Crystal; Symmetry; measured; Method; ΔEf [eV/atom]
trigonal Rh₄Ir; P-3m1, No. 164; -; r2SCAN; 0.01
hexagonal EuO (europium(II) oxide); P6₃/mmc, No. 194; EuO (Fm-3m): formation enthalpy -592 kJ/mol (298 K); r2SCAN+rVV10; -2.92
orthorhombic CsFeZrTe₃; Cmcm, No. 63; -; r2SCAN; -0.89
monoclinic LuO(SH); C2/m, No. 12; -; r2SCAN+rVV10; -2.18